Simulation summary

With r2SCAN+rVV10, we obtain for glassy Si11C59O10H20 (at.%, 2.711 g/cm3) (remark: a learned potential made the glass; the glass is under strong stress) a harmonic lattice specific heat CV at 500 K of 1.23 J g⁻¹ K⁻¹ and a harmonic lattice specific heat CV at 600 K of 1.39 J g⁻¹ K⁻¹.

With r2SCAN+rVV10, we obtain for amorphous Al36B25Si22Ge17 oxide (remark: a learned potential made the glass) a harmonic lattice specific heat CV at 100 K of 0.262 J g⁻¹ K⁻¹, a harmonic lattice specific heat CV at 150 K of 0.404 J g⁻¹ K⁻¹, a harmonic lattice specific heat CV at 200 K of 0.524 J g⁻¹ K⁻¹, a harmonic lattice specific heat CV at 250 K of 0.624 J g⁻¹ K⁻¹, a harmonic lattice specific heat CV at 300 K of 0.708 J g⁻¹ K⁻¹ and a harmonic lattice specific heat CV at 400 K of 0.833 J g⁻¹ K⁻¹.

Calculations on glassy La0.56Hf0.44O1.405N0.21 with r2SCAN+rVV10 (remark: a learned potential made the glass) yield a harmonic lattice specific heat CV at 500 K of 0.330 J g⁻¹ K⁻¹ and a harmonic lattice specific heat CV at 600 K of 0.339 J g⁻¹ K⁻¹.

Calculations on glassy (SiO2)0.614(CaO)0.169(TiO2)0.159(B2O3)0.058 with r2SCAN+rVV10 (remark: a learned potential made the glass; the cells have voids) yield a harmonic lattice specific heat CV at 500 K of 0.935 J g⁻¹ K⁻¹ and a harmonic lattice specific heat CV at 600 K of 0.991 J g⁻¹ K⁻¹.

Calculations on amorphous Ge30P10Se42Te18 with r2SCAN+rVV10 (remark: a learned potential made the glass) yield a harmonic lattice specific heat CV at 500 K of 0.301 J g⁻¹ K⁻¹ and a harmonic lattice specific heat CV at 600 K of 0.303 J g⁻¹ K⁻¹.

Calculations on amorphous Al59Sr31Si10 oxide with r2SCAN+rVV10 (remark: a learned potential made the glass) yield a harmonic lattice specific heat CV at 500 K of 0.744 J g⁻¹ K⁻¹ and a harmonic lattice specific heat CV at 600 K of 0.778 J g⁻¹ K⁻¹.

With r2SCAN+rVV10, we obtain for glassy (Al2O3)0.449(SiO2)0.551 (remark: a learned potential made the glass) a harmonic lattice specific heat CV at 500 K of 0.997 J g⁻¹ K⁻¹ and a harmonic lattice specific heat CV at 600 K of 1.06 J g⁻¹ K⁻¹.

With r2SCAN+rVV10, we obtain for amorphous Pb48Te52 oxide (remark: a learned potential made the glass) a harmonic lattice specific heat CV at 500 K of 0.305 J g⁻¹ K⁻¹ and a harmonic lattice specific heat CV at 600 K of 0.312 J g⁻¹ K⁻¹.

With r2SCAN+rVV10, we obtain for glassy In2O3–Ga2O3–SnO2 (72.6 mol% In2O3, 16 mol% Ga2O3, 11.3 mol% SnO2) (remark: a learned potential made the glass) a harmonic lattice specific heat CV at 500 K of 0.435 J g⁻¹ K⁻¹ and a harmonic lattice specific heat CV at 600 K of 0.447 J g⁻¹ K⁻¹.

Calculations on glassy (Al2O3)0.8(Y2O3)0.2 with r2SCAN+rVV10 (remark: a learned potential made the glass) yield a harmonic lattice specific heat CV at 500 K of 0.833 J g⁻¹ K⁻¹ and a harmonic lattice specific heat CV at 600 K of 0.873 J g⁻¹ K⁻¹.

With r2SCAN+rVV10, we obtain for amorphous Zr60Ti40 oxide (remark: a learned potential made the glass) a harmonic lattice specific heat CV at 100 K of 0.192 J g⁻¹ K⁻¹, a harmonic lattice specific heat CV at 150 K of 0.310 J g⁻¹ K⁻¹, a harmonic lattice specific heat CV at 200 K of 0.404 J g⁻¹ K⁻¹, a harmonic lattice specific heat CV at 250 K of 0.474 J g⁻¹ K⁻¹, a harmonic lattice specific heat CV at 300 K of 0.525 J g⁻¹ K⁻¹ and a harmonic lattice specific heat CV at 400 K of 0.590 J g⁻¹ K⁻¹.

With r2SCAN+rVV10, we obtain for glassy (ZnO)0.54(GeO2)0.3(SnO2)0.16 (remark: a learned potential made the glass) a harmonic lattice specific heat CV at 100 K of 0.210 J g⁻¹ K⁻¹, a harmonic lattice specific heat CV at 150 K of 0.303 J g⁻¹ K⁻¹, a harmonic lattice specific heat CV at 200 K of 0.374 J g⁻¹ K⁻¹, a harmonic lattice specific heat CV at 250 K of 0.427 J g⁻¹ K⁻¹, a harmonic lattice specific heat CV at 300 K of 0.467 J g⁻¹ K⁻¹ and a harmonic lattice specific heat CV at 400 K of 0.519 J g⁻¹ K⁻¹.

Calculations on melt-quenched amorphous Fe80Ge8B12 (at.%) with r2SCAN (remark: a learned potential made the glass) yield a harmonic lattice specific heat CV at 500 K of 0.459 J g⁻¹ K⁻¹ and a harmonic lattice specific heat CV at 600 K of 0.466 J g⁻¹ K⁻¹.

With r2SCAN+rVV10, we obtain for glassy Sb11Te89 (at.%) (remark: a learned potential made the glass) a harmonic lattice specific heat CV at 100 K of 0.170 J g⁻¹ K⁻¹, a harmonic lattice specific heat CV at 150 K of 0.183 J g⁻¹ K⁻¹, a harmonic lattice specific heat CV at 200 K of 0.189 J g⁻¹ K⁻¹, a harmonic lattice specific heat CV at 250 K of 0.191 J g⁻¹ K⁻¹, a harmonic lattice specific heat CV at 300 K of 0.193 J g⁻¹ K⁻¹ and a harmonic lattice specific heat CV at 400 K of 0.194 J g⁻¹ K⁻¹.

Calculations on amorphous As34Ga24Se42 with r2SCAN+rVV10 (remark: a learned potential made the glass) yield a harmonic lattice specific heat CV at 100 K of 0.222 J g⁻¹ K⁻¹, a harmonic lattice specific heat CV at 150 K of 0.270 J g⁻¹ K⁻¹, a harmonic lattice specific heat CV at 200 K of 0.294 J g⁻¹ K⁻¹, a harmonic lattice specific heat CV at 250 K of 0.306 J g⁻¹ K⁻¹, a harmonic lattice specific heat CV at 300 K of 0.313 J g⁻¹ K⁻¹ and a harmonic lattice specific heat CV at 400 K of 0.321 J g⁻¹ K⁻¹.

Calculations on glassy B20C63N17 (at.%, 2.877 g/cm3) with r2SCAN+rVV10 (remark: a learned potential made the glass) yield a harmonic lattice specific heat CV at 100 K of 0.0968 J g⁻¹ K⁻¹, a harmonic lattice specific heat CV at 150 K of 0.238 J g⁻¹ K⁻¹, a harmonic lattice specific heat CV at 200 K of 0.409 J g⁻¹ K⁻¹, a harmonic lattice specific heat CV at 250 K of 0.587 J g⁻¹ K⁻¹, a harmonic lattice specific heat CV at 300 K of 0.758 J g⁻¹ K⁻¹ and a harmonic lattice specific heat CV at 400 K of 1.05 J g⁻¹ K⁻¹.

With r2SCAN+rVV10, we obtain for glassy (B2O3)0.468(SiO2)0.387(Y2O3)0.145 (remark: a learned potential made the glass) a harmonic lattice specific heat CV at 500 K of 0.903 J g⁻¹ K⁻¹ and a harmonic lattice specific heat CV at 600 K of 0.969 J g⁻¹ K⁻¹.

Calculations on glassy Ta66N34 (at.%) with r2SCAN (remark: a learned potential made the glass; some cells are partly ordered) yield a harmonic lattice specific heat CV at 100 K of 0.102 J g⁻¹ K⁻¹, a harmonic lattice specific heat CV at 150 K of 0.129 J g⁻¹ K⁻¹, a harmonic lattice specific heat CV at 200 K of 0.148 J g⁻¹ K⁻¹, a harmonic lattice specific heat CV at 250 K of 0.160 J g⁻¹ K⁻¹, a harmonic lattice specific heat CV at 300 K of 0.170 J g⁻¹ K⁻¹ and a harmonic lattice specific heat CV at 400 K of 0.181 J g⁻¹ K⁻¹.

Calculations on glassy (HfO2)0.84(TiO2)0.16 with r2SCAN+rVV10 (remark: a learned potential made the glass) yield a harmonic lattice specific heat CV at 100 K of 0.122 J g⁻¹ K⁻¹, a harmonic lattice specific heat CV at 150 K of 0.184 J g⁻¹ K⁻¹, a harmonic lattice specific heat CV at 200 K of 0.233 J g⁻¹ K⁻¹, a harmonic lattice specific heat CV at 250 K of 0.270 J g⁻¹ K⁻¹, a harmonic lattice specific heat CV at 300 K of 0.297 J g⁻¹ K⁻¹ and a harmonic lattice specific heat CV at 400 K of 0.331 J g⁻¹ K⁻¹.

Calculations on melt-quenched amorphous Fe52Co30Hf18 (at.%) with r2SCAN (remark: a learned potential made the glass) yield a harmonic lattice specific heat CV at 500 K of 0.308 J g⁻¹ K⁻¹ and a harmonic lattice specific heat CV at 600 K of 0.311 J g⁻¹ K⁻¹.

With r2SCAN, we obtain for melt-quenched amorphous Fe84Co5B11 (at.%) (remark: a learned potential made the glass) a harmonic lattice specific heat CV at 500 K of 0.467 J g⁻¹ K⁻¹ and a harmonic lattice specific heat CV at 600 K of 0.473 J g⁻¹ K⁻¹.

With r2SCAN, we obtain for amorphous Ta71N29 (remark: a learned potential made the glass; some cells are partly ordered) a harmonic lattice specific heat CV at 500 K of 0.177 J g⁻¹ K⁻¹ and a harmonic lattice specific heat CV at 600 K of 0.180 J g⁻¹ K⁻¹.

Calculations on glassy Ge28Si17Te29Se26 (at.%) with r2SCAN+rVV10 (remark: a learned potential made the glass) yield a harmonic lattice specific heat CV at 500 K of 0.294 J g⁻¹ K⁻¹ and a harmonic lattice specific heat CV at 600 K of 0.296 J g⁻¹ K⁻¹.

Calculations on glassy (La2O3)0.29(TeO2)0.71 with r2SCAN+rVV10 (remark: a learned potential made the glass) yield a harmonic lattice specific heat CV at 100 K of 0.184 J g⁻¹ K⁻¹, a harmonic lattice specific heat CV at 150 K of 0.247 J g⁻¹ K⁻¹, a harmonic lattice specific heat CV at 200 K of 0.292 J g⁻¹ K⁻¹, a harmonic lattice specific heat CV at 250 K of 0.324 J g⁻¹ K⁻¹, a harmonic lattice specific heat CV at 300 K of 0.347 J g⁻¹ K⁻¹ and a harmonic lattice specific heat CV at 400 K of 0.377 J g⁻¹ K⁻¹.

Calculations on glassy C53H47 (1.506 g/cm3) with r2SCAN+rVV10 (remark: a learned potential made the glass) yield a harmonic lattice specific heat CV at 100 K of 0.330 J g⁻¹ K⁻¹, a harmonic lattice specific heat CV at 150 K of 0.529 J g⁻¹ K⁻¹, a harmonic lattice specific heat CV at 200 K of 0.723 J g⁻¹ K⁻¹, a harmonic lattice specific heat CV at 250 K of 0.921 J g⁻¹ K⁻¹, a harmonic lattice specific heat CV at 300 K of 1.12 J g⁻¹ K⁻¹ and a harmonic lattice specific heat CV at 400 K of 1.50 J g⁻¹ K⁻¹.

Calculations on melt-quenched amorphous Co74B19C7 (at.%) with r2SCAN (remark: a learned potential made the glass) yield a harmonic lattice specific heat CV at 100 K of 0.219 J g⁻¹ K⁻¹, a harmonic lattice specific heat CV at 150 K of 0.318 J g⁻¹ K⁻¹, a harmonic lattice specific heat CV at 200 K of 0.381 J g⁻¹ K⁻¹, a harmonic lattice specific heat CV at 250 K of 0.422 J g⁻¹ K⁻¹, a harmonic lattice specific heat CV at 300 K of 0.450 J g⁻¹ K⁻¹ and a harmonic lattice specific heat CV at 400 K of 0.484 J g⁻¹ K⁻¹.

Calculations on amorphous B66K18Si16 oxide with r2SCAN+rVV10 (remark: a learned potential made the glass) yield a harmonic lattice specific heat CV at 100 K of 0.347 J g⁻¹ K⁻¹, a harmonic lattice specific heat CV at 150 K of 0.486 J g⁻¹ K⁻¹, a harmonic lattice specific heat CV at 200 K of 0.609 J g⁻¹ K⁻¹, a harmonic lattice specific heat CV at 250 K of 0.718 J g⁻¹ K⁻¹, a harmonic lattice specific heat CV at 300 K of 0.813 J g⁻¹ K⁻¹ and a harmonic lattice specific heat CV at 400 K of 0.969 J g⁻¹ K⁻¹.

With r2SCAN, we obtain for melt-quenched amorphous Ni60Co24B16 (at.%) (remark: a learned potential made the glass) a harmonic lattice specific heat CV at 500 K of 0.464 J g⁻¹ K⁻¹ and a harmonic lattice specific heat CV at 600 K of 0.471 J g⁻¹ K⁻¹.

Calculations on glassy Si58N30H12 (2.165 g/cm3) with r2SCAN+rVV10 (remark: a learned potential made the glass) yield a harmonic lattice specific heat CV at 100 K of 0.252 J g⁻¹ K⁻¹, a harmonic lattice specific heat CV at 150 K of 0.421 J g⁻¹ K⁻¹, a harmonic lattice specific heat CV at 200 K of 0.562 J g⁻¹ K⁻¹, a harmonic lattice specific heat CV at 250 K of 0.675 J g⁻¹ K⁻¹, a harmonic lattice specific heat CV at 300 K of 0.765 J g⁻¹ K⁻¹ and a harmonic lattice specific heat CV at 400 K of 0.891 J g⁻¹ K⁻¹.

With r2SCAN+rVV10, we obtain for amorphous Ge30Sb19Sn12Te39 (remark: a learned potential made the glass) a harmonic lattice specific heat CV at 500 K of 0.227 J g⁻¹ K⁻¹ and a harmonic lattice specific heat CV at 600 K of 0.227 J g⁻¹ K⁻¹.

With r2SCAN+rVV10, we obtain for glassy Si21Se79 (at.%) (remark: a learned potential made the glass) a harmonic lattice specific heat CV at 500 K of 0.352 J g⁻¹ K⁻¹ and a harmonic lattice specific heat CV at 600 K of 0.356 J g⁻¹ K⁻¹.

With r2SCAN+rVV10, we obtain for glassy (SnO2)0.579(ZnO)0.328(In2O3)0.093 (remark: a learned potential made the glass) a harmonic lattice specific heat CV at 100 K of 0.174 J g⁻¹ K⁻¹, a harmonic lattice specific heat CV at 150 K of 0.253 J g⁻¹ K⁻¹, a harmonic lattice specific heat CV at 200 K of 0.315 J g⁻¹ K⁻¹, a harmonic lattice specific heat CV at 250 K of 0.361 J g⁻¹ K⁻¹, a harmonic lattice specific heat CV at 300 K of 0.394 J g⁻¹ K⁻¹ and a harmonic lattice specific heat CV at 400 K of 0.436 J g⁻¹ K⁻¹.